DFT results

tetragonal CaZnSi2N4 (I-4); PBEsol on HSE06 bands with spin–orbit coupling; orientation-averaged electron mobility at room temperature 156.2 cm2/V·s; basal-plane electron mobility at room temperature 168.8 cm2/V·s; c-axis electron mobility at room temperature 131.0 cm2/V·s
GaAlAsSb (P3m1), -1.2% biaxial strain in the (0001) plane; PBEsol on HSE06 bands with spin–orbit coupling; orientation-averaged electron mobility at room temperature 1067 cm2/V·s; 300 K electron mobility averaged within the strain plane 1119 cm2/V·s; μe at room temperature (⊥ strained plane) 961.9 cm2/V·s; 300 K hole mobility μp, avg. over crystal directions 1386 cm2/V·s; in-plane averaged hole mobility μh (strained plane, T = 300 K) 1930 cm2/V·s; hole mobility perpendicular to the strained plane at room temperature 298.9 cm2/V·s
GeSiC2 (P-4m2), +1% biaxial strain in the (001) plane; PBEsol on HSE06 bands with spin–orbit coupling (remark: doubtful); orientation-averaged electron mobility at room temperature 1333 cm2/V·s; 300 K electron mobility averaged within the strain plane 1003 cm2/V·s; 300 K hole mobility μp, avg. over crystal directions 324.9 cm2/V·s; in-plane averaged hole mobility μh (strained plane, T = 300 K) 326.5 cm2/V·s; hole mobility perpendicular to the strained plane at room temperature 321.7 cm2/V·s
InGaB2N4 (I-42m); PBEsol on HSE06 bands with spin–orbit coupling; orientation-averaged electron mobility at room temperature 576.2 cm2/V·s; basal-plane electron mobility at room temperature 566.0 cm2/V·s; c-axis electron mobility at room temperature 596.5 cm2/V·s; μe along the stress axis at room temperature 596.5 cm2/V·s; mean electron mobility transverse to the applied stress at room temperature 566.0 cm2/V·s; 300 K hole mobility μp, avg. over crystal directions 89.46 cm2/V·s